r2SCAN gives Ba$_4$PbTe$_5$ [I4/mmm] a V/N of 42 A^3/atom.
PBEsol predicts that the neutral point defect Va$_{\mathrm{Th}}$ in K$_2$ThAu$_2$Te$_4$ [C2/m] (36-site supercell) has a mean outward displacement of first-shell atoms from the defect site of -0.071 Å and a displacement d$_{max}$ of the most displaced host atom of 0.329 Å.
HSEsol predicts that the GaAl$_2$P$_3$(10-10) surface [P31m] (slab thickness = 11.6 Å) has a calculated direct gap E$_g$,dir of 2.438 eV.
HSE06 gives Rb substituting for Sr in scheelite-type SrMoO4 [I41/a] (1 in 4) a calculated largest eigenvalue gap in the neighborhood of the Fermi level of 4.448 eV, a calculated electronic gap between occupied and empty levels of 0.368 eV, a net spin magnetization integrated over the cell of 1 Bohr magnetons and a maximum site-projected spin moment of 0.217 Bohr magnetons.
rVV10 gives YPSe4 [P-1] a formation energy per atom of -0.8 eV/atom.
PBEsol predicts that the Au$_2$AgAl(110) surface [P4/mmm] (slab thickness = 6.6 Å) has a calculated band-gap energy of 0.0 eV.
r²SCAN+rVV10 predicts that the point defect Re$_{\mathrm{Ag}}$ in AgNCO [P2$_1$/m] (1 in every 8 substituted) has a substitution energy of 3.7 eV.
r2SCAN gives SnGeSe4 [P-42c] a formation energy per atom of -0.3 eV/atom.
sX-LDA gives the Rb$_2$KRhCl$_6$(11-20) surface [P-3m1] (slab thickness = 10.5 Å) an EA of 3.8 eV.
PBEsol predicts that the neutral point defect Va$_{\mathrm{Ag}}$ in BaAgAuSnSe$_4$ [C2] (vs. pure elements, 32 atoms/cell) has a formation energy E$_f$ of 0.3 eV.
r2SCAN predicts that the ScNi$_4$As$_2$(001) surface [P4$_2$/mnm] (slab thickness = 3.7 Å) has a surface energy γ of 1.6 J/m^2.
PBEsol predicts that the (10-10) surface of Sc3Ga4Ge2 [P-62m] (17.8 Å film) has a surface energy γ of 1.1 J/m^2.
PBEsol gives HgCd$_2$ [I4/mmm] a V/N of 22 A^3/atom.
HSE06 gives Rh$_2$Pt$_4$In$_5$Sn$_3$ [Pm] an average DOS within approximately ±0.4 eV of the Fermi level of 0.353 states/eV per atom and a ΔH$_{mix}$ relative to RhPt$_2$Sn$_4$ (R-3m) and RhPt$_2$In$_4$ (R-3m) of -0.052 meV/atom.
HISS predicts that Ca$_2$AlGaAs$_2$O$_2$ [Cm] has a calculated band-gap energy of 2.7 eV.
rMS-RPBEl gives the Mg$_4$Co(001) surface [C2/c] (slab thickness = 7.8 Å) a net magnetization of 0.2 μB/atom.